MnTa2S4Se2 [P3m1, #156], vanadium-on-tantalum substitution (site 1 of 2), 1 out of 8 / DFT (PBEsol) (remark: not the ground state) / density of states N(E) averaged over approximately EF ± 0.4 eV: 0.585 states/eV per atom / degree of spin polarisation around EF: -5.11 % / total spin moment ms of the cell: 11.81 Bohr magnetons / largest single-site spin moment (m_max): 3.058 Bohr magnetons
CaGa4 [P-1, #2], neutral vacancy on the gallium sublattice (site 2 of 2), 25-atom host supercell / r2SCAN+SOC / density of states N(E) averaged over approximately EF ± 0.4 eV: 0.291 states/eV per atom